a-In-Zn-O (cation ratio In:Zn = 1:3), Zn atom (bonded to 4 O; 3.64 Å from the defect) at an O vacancy holding one H (charge +1; as H on metal; the missing O was bonded to 1 In and 3 Zn; nearest metals Zn at 1.9 Å, Zn at 2.0 Å, In at 2.3 Å, Zn at 2.4 Å and Zn at 3.1 Å) | HSE06 on r2SCAN geometries (remark: such values missed their lab check; a learned potential made the glass) | C_Q(⁶⁷Zn) 18.4 MHz
additional Cu atom in phosphosilicate glass (PSG) containing one P atom for every eight Si atoms, charge state q = 0, lowest-energy site per supercell, averaged over supercells | r2SCAN (remark: not checked against measurements; the glass is a bond-switching model) | solution energy with bulk copper as the reference state 2.89 eV | solution energy relative to a free Cu atom -1.01 eV
layered hexagonal AlN doped with 8.33 cat% Gd, held flat, Al44Gd4N48 SQS supercell, one configuration, coherent with wurtzite (0001) at +1% biaxial strain | r2SCAN (remark: not checked against measurements) | energy relative to the wz film 359.4 meV per formula unit
Zr5CdPb3 [P6_3/mcm], relaxed using the r2SCAN functional | r2SCAN+SOC + Boltzmann transport with a constant mean free path (remark: the same calculation in r2SCAN missed its lab check; so anisotropic that a polycrystal's value can lie far from the mean) | ordinary RH (B ∥ a, B → 0, 295 K) -5.37 ×10⁻¹⁰ m³/C | RH (ordinary, B → 0, B ∥ c, T = 295 K, negative if electron-like) 14.9 ×10⁻¹⁰ m³/C | low-field ordinary Hall constant at 295 K, averaged over field directions (positive if hole-like) 1.37 ×10⁻¹⁰ m³/C
MoCl4 + NH3 → MoH(NH2)Cl4 (gas phase, oxidative addition) | ωB97M-V//ωB97X-D3(BJ) (remark: this method missed its lab check on activation energies) | activation enthalpy at 298 K relative to the separated reactants on the triplet surface 266.2 kJ/mol
electron-induced dipolar dissociation of gaseous RuF(OH) into F⁻ and Ru(OH)⁺ | PBE0-D3(BJ)//ωB97X-D3(BJ) (remark: not checked against measurements) | thermochemical threshold Eth(0 K) 9.48 eV
non-crystalline In–Ga–Zn oxide with [In]:[Ga]:[Zn] = 1:3:6, Ga atom (bonded to 4 O at 1.79 to 1.91 Å), sample 4, generated by quenching, no defect introduced | LAK on r2SCAN geometries (remark: such values missed their lab check; a learned potential made the glass) | C_Q (e²qQ/h) of ⁷¹Ga -18.2 MHz
ferroelectric o-phase (Pca21) HfO2 (001) layer between two grounded N-terminated WN (0001) contacts, 8 cation planes thick, NiAs-type WN strained to fit the film, abrupt single-domain model, polarization counted from cubic fluorite, at the interface that the polarization points away from | r2SCAN+rVV10 (remark: not checked against measurements; the electrode is strained by up to 6.7%; an electrode reconstructed) | areal density of contacts between oxygen in the film and tungsten in the electrode 7.6 per nm² | shortest O(film)–W(electrode) distance 1.90 Å | average O(film)–W(electrode) contact distance 2.02 Å | areal density of contacts between hafnium in the film and tungsten in the electrode 8.9 per nm² | shortest Hf(film)–W(electrode) distance 3.21 Å | average Hf(film)–W(electrode) contact distance 3.66 Å